Ta(N(CH<sub>3</sub>)<sub>2</sub>)3* → Ta(N(CH<sub>3</sub>)<sub>2</sub>)2* + N(CH<sub>3</sub>)<sub>2</sub>* on the Si-terminated TaSi<sub>2</sub>(10-12) surface was studied in r2SCAN+rVV10//rev-vdW-DF2 (remark: the same calculation in rev-vdW-DF2 missed its lab check; the barrier may be too low, as DFT didn't follow the whole path), where its activation barrier from the adsorbed reactant equals 0.57 eV. Within optB88-vdW//rev-vdW-DF2, the elementary step CH<sub>3</sub>CH<sub>2</sub>CHC* + * → CH<sub>2</sub>CH<sub>2</sub>CHC* + H* on Rh(211) (remark: the same calculation in rev-vdW-DF2 missed its lab check) is found to have an activation barrier from the adsorbed reactant of 0.65 eV. *CHC(CH)NCH → *CHCCH + *HCN on the Si-terminated (111) facet of CoSi<sub>2</sub> was studied in RPBE//rev-vdW-DF2, where its activation barrier from the adsorbed reactant equals 1.08 eV. Within r2SCAN+rVV10//rev-vdW-DF2, the reaction AlH2I* → AlHI* + H* on Al/Co-terminated CoAl(110) (remark: the same calculation in rev-vdW-DF2 missed its lab check; the slab's lower magnetic state isn't used) is found to have an activation barrier from the adsorbed reactant of 0.01 eV and an energy of the transition state relative to the gas-phase reactant of -4.13 eV. SiFCH<sub>3</sub>* dissociation into CH<sub>3</sub>* and SiF* on the Ni/Si-terminated NiSi(111) surface was studied in r2SCAN+rVV10//rev-vdW-DF2 (remark: the same calculation in rev-vdW-DF2 missed its lab check), where its activation barrier from the adsorbed reactant equals 0.82 eV. the reaction C6H6* → cyclo[CCHCHCHCHCH]* + H* on N/Ti-terminated TiN(100) was studied in rev-vdW-DF2 (remark: this method missed its lab check), where its activation barrier from the adsorbed reactant equals 1.53 eV and its energy of the transition state relative to the gas-phase reactant equals 0.90 eV. the reaction Mo(N(CH3)2)3* → Mo(N(CH3)2)2* + N(CH3)2* on Mo(110) was studied in rev-vdW-DF2 (remark: this method missed its lab check), where its activation barrier from the adsorbed reactant equals 0.54 eV. Within rev-vdW-DF2, the reaction CH2C(C)CCCH* → CH2C(C)C* + CHC* on Ru(10-15) (remark: this method missed its lab check) is found to have an activation barrier from the adsorbed reactant of 1.01 eV. Within RPBE//rev-vdW-DF2, CH<sub>3</sub>C(CH<sub>2</sub>)N(ads) → CH<sub>3</sub>C(CH)N(ads) + H(ads) on hexagonal MoSi<sub>2</sub>(10-11) (Si termination) is found to have an activation barrier from the adsorbed reactant of 1.15 eV. Within RPBE//rev-vdW-DF2, HCOOH* dissociation into HCO* and OH* on Cu(111) (remark: the reactant is unbound in this method, so this means little) is found to have an activation barrier from the adsorbed reactant of 1.69 eV. CHNH<sub>2</sub>* dissociation to CNH<sub>2</sub>* + H* over Si-terminated TiSi(210) (lattice constants b < c < a) was studied in optB88-vdW//rev-vdW-DF2 (remark: the same calculation in rev-vdW-DF2 missed its lab check), where its activation barrier from the adsorbed reactant equals 0.99 eV. H loss from cyclic CH<sub>2</sub>CH<sub>2</sub>CH<sub>2</sub>CH<sub>2</sub>CHCH* to cyclic CH<sub>2</sub>CH<sub>2</sub>CH<sub>2</sub>CHCHCH* and adsorbed H on Al-terminated RuAl(100) was studied in rev-vdW-DF2 (remark: this method missed its lab check), where its activation barrier from the adsorbed reactant equals 0.77 eV and its energy of the transition state relative to the gas-phase reactant equals -0.08 eV. the reaction Co(CO)2* → Co(CO)* + CO* on Co(0001) was studied in rev-vdW-DF2 (remark: this method missed its lab check), where its activation barrier from the adsorbed reactant equals 0.28 eV. CCHCCHCO* dissociation into CHCCHC* and CO* on Ir(111) was studied in r2SCAN+rVV10//rev-vdW-DF2 (remark: the same calculation in rev-vdW-DF2 missed its lab check), where its activation barrier from the adsorbed reactant equals 0.75 eV. surface decomposition of CHCHCHC* to CCHCHC* + H* on the Si termination of TiSi<sub>2</sub>(111) in the C54 phase was studied in r2SCAN+rVV10//rev-vdW-DF2 (remark: the same calculation in rev-vdW-DF2 missed its lab check; the surface itself rearranges), where its activation barrier from the adsorbed reactant equals 1.17 eV. AlClI(a) → AlI(a) + Cl(a) on Al<sub>3</sub>Sc(111)-Al/Sc was studied in rev-vdW-DF2 (remark: this method missed its lab check), where its activation barrier from the adsorbed reactant equals 0.22 eV. Within r2SCAN+rVV10//rev-vdW-DF2, *Al(CH<sub>3</sub>)Br → *AlBr + *CH<sub>3</sub> on the Al-terminated (110) facet of Al<sub>3</sub>Ta (remark: the same calculation in rev-vdW-DF2 missed its lab check; the saddle has no imaginary mode on a rigid slab; the top lies below the separated reactants or products) is found to have an activation barrier from the adsorbed reactant of 0.78 eV. Within rev-vdW-DF2, cleavage of bromine from surface-bound WBr4, with WBr3 and Br both staying adsorbed, on tetragonal WSi2(112) terminated by silicon (remark: this method missed its lab check; the surface itself rearranges; the saddle has no imaginary mode on a rigid slab; the saddle is mainly another motion than the bond's breaking; further bonds break past the saddle) is found to have an activation barrier from the adsorbed reactant of 0.04 eV. Within RPBE//rev-vdW-DF2, CHCCHCHC* dissociation into CCHCHC* and CH* on W(110) is found to have an activation barrier from the adsorbed reactant of 0.95 eV. the reaction CH3NH2* → CH2NH2* + H* on Co/Si-terminated CoSi(100) was studied in optB88-vdW//rev-vdW-DF2 (remark: the same calculation in rev-vdW-DF2 missed its lab check), where its activation barrier from the adsorbed reactant equals 1.17 eV and its energy of the transition state relative to the gas-phase reactant equals -0.28 eV. Within r2SCAN+rVV10//rev-vdW-DF2, CHCCHCCF<sub>2</sub>* → CCCHCCF<sub>2</sub>* + H* on the Al-terminated θ-CuAl<sub>2</sub>(001) surface (remark: the same calculation in rev-vdW-DF2 missed its lab check) is found to have an activation barrier from the adsorbed reactant of 1.40 eV and an energy of the transition state relative to the gas-phase reactant of -2.74 eV.